r²SCAN run on SrMgAu2Al in I-4m2 finished: atomic volume = 22.5 Å3/atom
r²SCAN run on Fe4Al3 in I4/mmm, No. 139 finished: partial DOS of Fe 3d states at EF per eV and Fe atom = 0.38, partial DOS of Al 3p states at EF per eV and Al atom = 0.15
r²SCAN run on LiSrCuF6 in P312, No. 149 finished: distance between the nearest copper and fluorine atoms = 1.89 Å, distance between the nearest lithium and fluorine atoms = 2.00 Å, distance between the nearest strontium and fluorine atoms = 2.43 Å
r²SCAN run on orthorhombic CoTe2 finished: absorption cross section per unit volume of a small sphere in water from 400 to 700 nm = 12 μm²/μm³, absorption cross section per unit volume of a small sphere in water from 700 to 1350 nm = 7.0 μm²/μm³